DFT results

We ran MACE-MPA-0 (machine-learned potential) on orthorhombic H4MgSr (space group Cmc21, #36) and found that its ΔEf is -0.5 eV per atom. When tetragonal ordered HfSiTe0.25S0.75 (space group I4mm, #107) is calculated with PET-OMat-S (machine-learned potential) (remark: doubtful: it relaxed to a cell whose proportions differ from the given one's by over 8%), the ΔEf is -1.0 eV per atom. When orthorhombic Ni5Sn (space group Cmmm, #65) is calculated with BEEF-vdW (remark: doubtful: it includes the strain energy of another functional's geometry), the ΔEf is -0.1 eV per atom. We ran HSE06 on tetragonal Ag4ScTi (space group P4/mmm, #123) (remark: doubtful: it includes the strain energy of another functional's geometry) and found that its ΔEf is -0.1 eV per atom. When NbPtGe (space group Pnma) is calculated with HSE06 (remark: doubtful: it includes the strain energy of another functional's geometry), the ΔEf is -0.7 eV per atom. We ran HSE06 on tetragonal ordered GaP0.2As0.8 (space group I-4m2, #119) and found that its ΔEf is -0.5 eV per atom. When an isolated sheet of monoclinic NbS2Se2Sn (space group C2/m, #12) (1 layer) is calculated with rev-vdW-DF2, the ΔEf is -0.6 eV per atom. We ran PBEsol on SrCaMgP2 (space group Cmc21) and found that its ΔEf is -1.1 eV per atom. We ran LDA on tetragonal AlS4SrV (space group P4/nbm, #125) (remark: doubtful: it includes the strain energy of another functional's geometry) and found that its ΔEf is -1.3 eV per atom. We ran r2SCAN+rVV10 on TlCdCrCl6 (space group P312) (remark: doubtful: it includes the strain energy of another functional's geometry) and found that its ΔEf is -1.4 eV per atom. When trigonal RhTiZn (space group P-3m1, #164) is calculated with r2SCAN+rVV10, the ΔEf is -0.6 eV per atom. We ran PBEsol on monoclinic ordered Rh5Si0.5Ge2.5 (space group Pm, #6) and found that its ΔEf is -0.5 eV per atom.